Calculated properties

r²SCAN gives Nb$_{5}$Sc in Cmmm, #65 a reflectivity (450 nm) of 50 %, a reflectivity (550 nm) of 55 %, a reflectivity (633 nm) of 65 % and a reflectivity (650 nm) of 67 %.
r²SCAN predicts that Zn$_{4}$PtIrSi$_{2}$ in P-6m2, #187 has a reflectivity (450 nm) of 45 %, a reflectivity (550 nm) of 44 %, a reflectivity (633 nm) of 44 % and a reflectivity (650 nm) of 44 %.
r²SCAN gives Al$_{3}$RhY$_{2}$ in R-3m, #166 a reflectivity (450 nm) of 48 %, a reflectivity (550 nm) of 52 %, a reflectivity (633 nm) of 62 % and a reflectivity (650 nm) of 63 %.
r²SCAN gives GaV$_{5}$B$_{2}$ in I4/mcm, #140 a reflectivity (450 nm) of 52 %, a reflectivity (550 nm) of 51 %, a reflectivity (633 nm) of 53 % and a reflectivity (650 nm) of 53 %.
r²SCAN gives Mo$_{2}$Nb$_{3}$ in I4/mmm, #139 a reflectivity (450 nm) of 60 %, a reflectivity (550 nm) of 60 %, a reflectivity (633 nm) of 61 % and a reflectivity (650 nm) of 61 %.
r²SCAN predicts that GaIn$_{5}$Zn in C2/c, #15 has a reflectivity (450 nm) of 89 %, a reflectivity (550 nm) of 89 %, a reflectivity (633 nm) of 89 % and a reflectivity (650 nm) of 89 %.
r²SCAN gives Zr$_{5}$Si$_{2}$As in I4/mcm, #140 a reflectivity (450 nm) of 46 %, a reflectivity (550 nm) of 46 %, a reflectivity (633 nm) of 47 % and a reflectivity (650 nm) of 48 %.
r²SCAN gives Ca3Ni3Ga8 in Immm a reflectivity (450 nm) of 50 %, a reflectivity (550 nm) of 53 %, a reflectivity (633 nm) of 56 % and a reflectivity (650 nm) of 57 %.
r²SCAN gives Al$_{3}$Zn in R-3m, #166 a reflectivity (450 nm) of 89 %, a reflectivity (550 nm) of 88 %, a reflectivity (633 nm) of 85 % and a reflectivity (650 nm) of 84 %.
r²SCAN gives ordered Hf$_{0.5}$Ti$_{0.5}$Cu$_{2}$Al in P4/mmm, #123 a reflectivity (450 nm) of 39 %, a reflectivity (550 nm) of 41 %, a reflectivity (633 nm) of 49 % and a reflectivity (650 nm) of 51 %.
r²SCAN gives SnGa$_{2}$Pd$_{8}$ in Immm, #71 a reflectivity (450 nm) of 60 %, a reflectivity (550 nm) of 64 %, a reflectivity (633 nm) of 63 % and a reflectivity (650 nm) of 63 %.
r²SCAN predicts that Ni$_{12}$NbGe$_{3}$ in P4/mmm, #123 has a reflectivity (450 nm) of 58 %, a reflectivity (550 nm) of 61 %, a reflectivity (633 nm) of 68 % and a reflectivity (650 nm) of 68 %.